DFT results

Within HSE06 ΔSCF on r2SCAN+rVV10 geometries, a W atom (in a molecule with no bond to the surface; bonded to 4 N) of intact adsorbed W(NtBu)2(NMe2)2 on α-cristobalite SiO2(101) with 2.4 OSiMe3 and 2.4 OH per nm² (coverage 0.61 per nm²) (remark: its lab check passed, but had no case like this; one of several forms of this termination; its calibration, in a metal, may not carry over; less sure for a transition metal in a compound) is found to have a W 4f7/2 core-level binding energy (CLBE, from the surface's pre-adsorption vacuum level, aligned to one measured peak) of 37.66 eV. A surface W atom (bonded to H and 10 W, and to Al of the adsorbate; level with the adsorbate-free surface's top heavy atom) beside the adsorbed product of the step AlHMe2 → AlMe2* + H* on bare W(110) (coverage 0.88 per nm²) was studied in RPBE ΔSCF on r2SCAN+rVV10 geometries (remark: its lab check passed, but had no case like this; the product may have lower forms), where its W 4f7/2 core-level binding energy relative to EF (calibrated against one experimental peak) equals 31.24 eV and its W 4f7/2 binding energy shift relative to the substrate peak equals -0.15 eV. Within PBEsol ΔSCF on r2SCAN+rVV10 geometries, a W atom (in F5W; bonded to 5 F, and to 2 O of the surface) of reacted WF6 (split into F5W (on Al and O) and F (on Al)) on pristine am-Al2O3 surface (at a coverage of 0.90/nm²) (remark: its lab check passed, but had no case like this; one small patch, and a learned potential made the glass; its calibration, in a metal, may not carry over; other products may be lower; less sure, as electrons probably drifted into a level that the hole pulls down; functionals disagree widely; less sure for a transition metal in a compound) is found to have a W 4f7/2 core-level binding energy (CLBE, from the surface's pre-adsorption vacuum level, aligned to one measured peak) of 42.54 eV. Within r2SCAN ΔSCF, a W atom (bonded to 1 H at 1.85 Å and 10 W at 2.74 to 3.23 Å; bonded to the added H; 3.1 Å into the electrode from the electrode's outer plane that the polarization points away from) at interstitial H (3.0 Å into the electrode from the electrode's outer plane that the polarization points towards) in a stack of orthorhombic Hf0.5Zr0.5O2 MIM structure with W(001) electrodes (remark: atoms' shifts narrowly missed their lab check; one small model of the interface) is found to have a Fermi-level-referenced W 4f7/2 binding energy (calibrated with one measured line) of 31.13 eV and a W 4f XPS peak shift on the binding-energy scale, measured from the mean position inside the defect-free electrode of 0.16 eV. Within r2SCAN ΔSCF on r2SCAN+rVV10 geometries, a W atom (in F5W; bonded to 5 F, and to O of the surface) of the adsorbed product of the step O-H* + WF6 → O-WF5* + HF on Ge(100)-2×1 surface saturated with H–Ge–Ge–OH dimers, all oriented the same way within a row (at a coverage of 0.78/nm²) (remark: its lab check passed, but had no case like this; its calibration, in a metal, may not carry over; the product may have lower forms; less sure, as electrons probably drifted into a level that the hole pulls down; functionals disagree widely; less sure for a transition metal in a compound) is found to have a W 4f7/2 core-level binding energy (CLBE, from the surface's pre-adsorption vacuum level, aligned to one measured peak) of 40.68 eV. A W atom (in a molecule with no bond to the surface; bonded to 6 C) of intact adsorbed W(CO)6 on OH-terminated amorphous InGaZnO4 (6.9 OH nm⁻²) (at a coverage of 0.86/nm²) was studied in r2SCAN ΔSCF on r2SCAN+rVV10 geometries (remark: its lab check passed, but had no case like this; one small patch, and a learned potential made the glass; the surface is metastable, as it has a lower form; its calibration, in a metal, may not carry over; less sure for a transition metal in a compound), where its W 4f7/2 core-level binding energy (CLBE, from the surface's pre-adsorption vacuum level, aligned to one measured peak) equals 36.92 eV. Within r2SCAN ΔSCF on r2SCAN+rVV10 geometries, a W atom (in F5W; bonded to 5 F, and to N of the surface) of the adsorbed product of the step WF6 → WF5* + F* on clean TiN(100) slab (at a coverage of 0.86/nm²) (remark: its lab check passed, but had no case like this; the program warned about the relaxation's electronic state; its calibration, in a metal, may not carry over; the product may have lower forms; about the mean of a spin-split line; less sure for a transition metal in a compound) is found to have a W 4f7/2 core-level binding energy relative to EF (calibrated against one experimental peak) of 32.85 eV. Within PBEsol ΔSCF on r2SCAN+rVV10 geometries, a W atom (in F4W; bonded to 4 F, and to Rh of the surface) of the adsorbed product of the step WF5* → WF4* + F* (earlier: WF6 dissociates at its bond to F) on bare Rh(111) slab (at a coverage of 1.01/nm²) (remark: its lab check passed, but had no case like this; its calibration, in a metal, may not carry over; the product may have lower forms; less sure for a transition metal in a compound) is found to have a W 4f7/2 core-level binding energy relative to EF (calibrated against one experimental peak) of 33.92 eV. A W atom (bonded to 6 F) of intact adsorbed WF6 on fluorinated (-111) face of monoclinic-phase HfO2 carrying 18.3 fluorine atoms per square nanometer (at a coverage of 0.76/nm²) was studied in HSE06 ΔSCF on r2SCAN+rVV10 geometries (remark: its lab check passed, but had no case like this; the surface is metastable, as it has a lower form; its calibration, in a metal, may not carry over; a bond of the surface opens; less sure, as electrons probably drifted into a level that the hole pulls down; functionals disagree widely; less sure for a transition metal in a compound), where its W 4f7/2 core-level binding energy (CLBE, from the surface's pre-adsorption vacuum level, aligned to one measured peak) equals 46.37 eV. Within r2SCAN ΔSCF on r2SCAN+rVV10 geometries, a W atom (in F5W; bonded to 5 F, and to 2 O of the surface) of the adsorbed product of the step WF6 → WF5* + F* on clean MgO(100) slab (at a coverage of 0.71/nm²) (remark: its lab check passed, but had no case like this; its calibration, in a metal, may not carry over; the product may have lower forms; less sure, as electrons probably drifted into a level that the hole pulls down; less sure for a transition metal in a compound) is found to have a W 4f7/2 core-level binding energy (CLBE, from the surface's pre-adsorption vacuum level, aligned to one measured peak) of 40.97 eV.